Calculated properties

| Crystal | System | Theory | Remark | Result |
|---|---|---|---|---|
| O vacancy with added NH near the interface of amorphous La$_{2}$O$_{3}$ on amorphous SiO$_{2}$ | distance from interface 1 into the amorphous La$_{2}$O$_{3}$: 1.8 Å | r2SCAN | one site in one model; a metastable level in HSE06; the passivant doesn't stay bonded at the defect; includes a wider rearrangement of the stack; an unsure charge correction; the same calculation in HSE06 missed its lab check | transition level above valence band of amorphous La2O3 (+6/+5) 1.34 eV; transition level above valence band of amorphous La2O3 (+4/+3) 1.56 eV; transition level above valence band of amorphous La2O3 (+3/+2) 1.52 eV; transition level above valence band of amorphous La2O3 (+2/+1) 2.42 eV |
| interstitial H near the interface of amorphous La2O3 on amorphous HfO2 | 3.8 Å into the amorphous HfO2 from interface 1, bonded to 1 O at charge +1, bonded to 2 Hf + 2 La at charge -1 | HISS | one site in one model; one charge is only metastable; its depth differs with its charge; the same calculation in HSE06 missed its lab check | transition level above valence band of amorphous La2O3 (+1/0) 5.61 eV |